Computed values

Crystal; Case; Method; Average Bader charge on the bonded Al neighbours prior to recoil [e]; Average Bader charge on the bonded O neighbours prior to recoil [e]
initially bare Al(111), then modified (added O: 21.8 per nm²); recoil ejection of AlO from the surface, kick along the outward normal to the group AlO as a whole with ligands that it shared with its neighbours, which has 4 Al-Al, 3 Al-O and 2 O-Al bonds to the surface and whose Al lies 0.66 Å below the highest atom, 0.83 nm² cell at 0 K; r²SCAN; 2.32; -1.66